{"formula": "Cu4Cd2Si2TeSe7", "sg": "Cm", "xc": "PET-MAD-S 1.6 (machine-learned potential)", "Hill shear modulus [GPa]": 18.78, "modulus of elasticity (Hill average) [GPa]": 50.63, "ω_max(Γ) of the simulation cell [cm⁻¹]": 386.7, "E_mix (ref. Cu2CdSiTe4 and Cu2CdSiSe4, both Aem2) [meV/atom]": 5.590, "Poisson's ratio (Voigt–Reuss–Hill average)": 0.348, "v_L (polycrystal) [km/s]": 3.877}
{"formula": "monoclinic Cs2SnHg2Te4(100) surface", "sg": "C2/m, no. 12", "case": "8.1 Å thick layer", "xc": "LDA", "CBM depth below vacuum [eV]": 3.54}
{"formula": "Cs2Cd2AsBi", "sg": "P4mm", "case": "neutral As vacancy, 24-atom cell, from the pure elements", "xc": "r2SCAN+SOC", "remark": "doubtful: it includes the strain energy of another functional's geometry", "formation enthalpy [eV]": 2.32}
{"formula": "tetragonal SrGaAlSe4", "sg": "P4/nbm, no. 125", "xc": "BEEF-vdW", "remark": "doubtful: it includes the strain energy of another functional's geometry", "ΔH_f [eV atom⁻¹]": -1.18}
{"formula": "cubic magnesium telluride", "sg": "Fm-3m, no. 225", "xc": "r2SCAN", "absorption edge at α = 10 μm⁻¹ [eV]": 2.980, "reflectance at 589 nm [%]": 26.15, "refractive index n (λ = 589 nm)": 3.093, "k at 589 nm": 0.000, "refractive index n (λ = 193 nm)": 1.614, "k at 193 nm": 2.840}
{"formula": "ZrTi6VN4", "sg": "Amm2", "case": "neutral N vacancy (next to 5 Ti and 1 V), 24-atom cell, from the pure elements", "xc": "AM05", "remark": "doubtful: it includes the strain energy of another functional's geometry", "formation enthalpy [eV]": 4.89}
{"formula": "orthorhombic Sr2AgGeSi2", "sg": "Fmmm, no. 69", "case": "Al-on-Si substitution, 1 out of 8", "xc": "r2SCAN", "electronic density of states near the Fermi level (within about 0.4 eV) [states/eV per atom]": 0.246}
{"formula": "Mo2Ru5", "sg": "R-3m", "case": "(11-20) surface, 6.7 Å film", "xc": "PBEsol", "specific surface energy [J/m2]": 3.02}